Simulation summary

MACE-MPA-0 (machine-learned potential) predicts that the barium iridium sulfide BaIrS₂ (Cmcm) has a formation energy of -1.03 eV per atom.
HSE gives ordered In₀.₂₅Al₀.₇₅P (Cm) a theoretical band gap of 2.41 eV.
r²SCAN+rVV10 predicts that the (110) face of Y-In-Bi compound YInBi₂ (P4/mmm) (11.8 Å thick) (remark: doubtful: it includes the strain energy of another functional's geometry) has a surface energy of 0.60 J/m².
HISS gives VN (I41md) a theoretical smallest direct gap of 0.886 eV.
GGA-PBEsol gives LuLaO2 (R-3m) (remark: without LO-TO splitting) a highest zone-center phonon of 437 cm⁻¹.
r²SCAN+rVV10 gives the (010) face of copper manganese bismuth selenide CuMnBiSe₃ (P2₁/m) (7.9 Å thick) (remark: not the ground state) an ionization energy of 5.24 eV.
mBEEF predicts that B27-titanium monoboride has a density of states within about 0.4 eV of the Fermi level of 0.502 states/eV per atom.
r²SCAN predicts that Rh substituting for Ag in delafossite AgInO2 (R-3m) (1 in 7) has a substitution energy of 1.47 eV.
mBEEF gives the (101) face of iridium silicide Ir₃Si (I4/mcm) (10.9 Å thick) a work function of 5.27 eV.
r²SCAN gives Fe incorporated on the Ni sublattice (Fe_Ni) (site 3 of 4) in Hf-Ni-Al compound Hf₂Ni₉Al (P4/mmm) (1/36 substitution) a density of states within about 0.4 eV of the Fermi level of 0.487 states/eV per atom, a spin polarisation near the Fermi level of -27.23 %, a net spin moment of the cell of 4.03 μB and a largest spin moment on one atom of 2.556 μB.
vdW-DF-cx predicts that a slab cut parallel to the (110) plane of Zr-Fe-Ag compound Zr₄FeAg (approximately 9 Å thick, with Ti on the outermost Zr sites) has a work function of 2.72 eV.
GGA-PBEsol gives the (001) face of zirconium vanadium germanide ZrVGe (I4/mmm) (14.4 Å thick) a density of states within about 0.2 eV of the Fermi level of 0.668 states/eV per atom.
r²SCAN predicts that the lanthanum copper silver silicide La₂Cu₇AgSi₄ (Cm) has a volume of 15.9 Å³ per atom.
r²SCANh gives Ag incorporated on the W sublattice (Ag_W) in scheelite-type barium tungstate (I4₁/a) (1/8 substitution) a theoretical widest gap near the Fermi level of 1.881 eV, a theoretical gap between filled and empty levels of 1.243 eV, a net spin moment of the cell of 3 μB and a largest spin moment on one atom of 0.638 μB.
r²SCAN predicts that IrO2 (Pa-3) has a density of states within about 0.4 eV of the Fermi level of 0.623 states/eV per atom.
HISS gives P incorporated on the O sublattice (P_O) in ferric oxide (Fe₂O₃) (R-3c) (1/24 substitution) a largest spin moment on one atom of 4.197 μB.
r²SCAN gives the (11-20) face of barium platinum gallium arsenide Ba₂Pt₆GaAs (R-3m) (13.4 Å thick) a mean distance to the nearest neighbour of 2.612 Å, a distance between the film's outermost nuclei of 12.40 Å and a shortest distance between two atoms of 2.429 Å.
HSE gives the barium uranium nickel oxide Ba₂UNiO₆ (Fm-3m) a theoretical band gap of 3.36 eV.
AM05 predicts that the (100) surface of LaFe2PN (Cmcm) (3.7 Å film) has a work function of 3.00 eV.
r²SCAN gives neutral Hf on the Co site (Hf_Co) in Hf-Co-Pt-In compound HfCoPtIn (R3m) (32 atoms/cell) a density of states within about 0.4 eV of the Fermi level of 0.362 states/eV per atom, a spin polarisation near the Fermi level of -2.86 %, a net spin moment of the cell of 1.343 μB and a largest spin moment on one atom of 1.682 μB.
HISS+SOC predicts that the (100) face of zirconium platinum silicide Zr₂PtSi₂ (P4/mbm) (6.3 Å thick) (remark: doubtful: it includes the strain energy of another functional's geometry) has a surface energy of 2.06 J/m².
r²SCAN predicts that a neutral vacancy on the Rh sublattice (V_Rh) in Fe-Rh-Pt compound Fe₄RhPt (F-43m) (24 atoms/cell) has a mean outward shift of the defect site's first shell of neighbours of -0.017 Å and a largest shift of a host atom of 0.076 Å.
OFR2 gives Hf incorporated on the Zr sublattice (Hf_Zr) (site 2 of 2) in calcium zirconium nitride CaZr₃N₄ (P6₃/mmc) (1/18 substitution) (remark: doubtful: it includes the strain energy of another functional's geometry) a substitution energy of -0.20 eV.
HSE predicts that the (110) surface of Mg2Zr2Ti (I4/mmm) (6.4 Å film) has a theoretical band gap of 0.00 eV.